First-principles data

formula	symmetry	system	functional	remark	result
In$_2$AsPS$_2$	Pm	-	PBEsol	-	DOS within ~0.4 eV of E$_F$ 0.120 states/eV per atom; mixing enthalpy with respect to P21/m InAsS and P21/m InPS 0.767 meV per atom
Sc$_2$AuAl$_3$	R$\bar{3}$m	Au$_{\mathrm{Sc}}^{0}$, 24-atom cell	r2SCAN	-	DOS within ~0.4 eV of E$_F$ 0.594 states/eV per atom
Hf$_2$TaSSe$_5$	P3m1	-	HSE06+D3(BJ)	-	DOS within ~0.4 eV of E$_F$ 0.215 states/eV per atom
Zr$_3$Ni$_2$Si$_4$	C2/m	Nb$_{\mathrm{Zr}}$ (13-fold site), 1 in 9	HSE06	-	DOS within ~0.4 eV of E$_F$ 0.298 states/eV per atom
Cs$_2$IrF$_6$	Fm$\bar{3}$m	-	LDA	-	DOS within ~0.4 eV of E$_F$ 0.635 states/eV per atom; near-E$_F$ spin polarization -46.24 %; largest single-site spin moment (m$_{max}$) 0.652 μ_B
BaAgSi	Immm	Si$_{\mathrm{Ag}}^{0}$, 24-atom cell	r²SCAN+SOC	-	DOS within ~0.4 eV of E$_F$ 0.551 states/eV per atom
MgYPt$_6$	P4/mmm	Pt$_{\mathrm{Mg}}^{0}$, 32-atom cell	PBEsol	-	DOS within ~0.4 eV of E$_F$ 0.803 states/eV per atom
GeP2	Pa-3	-	PBEsol+D3(BJ)	-	DOS within ~0.4 eV of E$_F$ 0.272 states/eV per atom
Ta$_2$Nb$_4$CN$_5$	P$\bar{6}$m2	-	SCAN+rVV10	-	DOS within ~0.4 eV of E$_F$ 0.279 states/eV per atom
ordered Sc$_3$In$_{0.5}$Ga$_{0.5}$	P4/mmm	V$_{\mathrm{Sc}}^{0}$ (next to 4 In and 8 Sc), 32-atom cell	r²SCAN+SOC	doubtful: the average over energy may be far from the value at the Fermi level itself, and can even change the other way	DOS within ~0.4 eV of E$_F$ 1.304 states/eV per atom
Y$_2$Pt$_6$P	C2/m	P$_{\mathrm{i}}^{0}$, 36-atom cell	HSE06	-	DOS within ~0.4 eV of E$_F$ 0.321 states/eV per atom
ordered Ba$_{0.5}$Ca$_{0.5}$RhGe	P4mm	As$_{\mathrm{Ge}}$ (site 2 of 2), 1 in 8	r2SCAN	doubtful: the average over energy may be far from the value at the Fermi level itself, and can even change the other way	DOS within ~0.4 eV of E$_F$ 0.474 states/eV per atom
Hf$_6$IrPt	Pm$\bar{3}$	-	PBEsol	-	DOS within ~0.4 eV of E$_F$ 1.052 states/eV per atom; mixing enthalpy with respect to Pm$\bar{3}$n Hf$_3$Pt and Pm$\bar{3}$n Hf$_3$Ir 2.059 meV per atom
V4ZnAlC2	Amm2	-	r2SCAN	-	DOS within ~0.4 eV of E$_F$ 0.583 states/eV per atom
ordered Ta$_{0.5}$Nb$_{0.5}$Mo$_{0.5}$W$_{0.5}$Se$_4$	Pm	-	MS2	doubtful: the cells may differ in a second way, such as a distortion that only some of them made, so their differences needn't come from the stated change	DOS within ~0.4 eV of E$_F$ 0.374 states/eV per atom
VNbO$_4$	I$\bar{4}$m2	S$_{\mathrm{O}}$ (next to 1 Nb and 2 V), 1 in 20	r2SCAN	doubtful: the average over energy may be far from the value at the Fermi level itself, and can even change the other way	DOS within ~0.4 eV of E$_F$ 0.281 states/eV per atom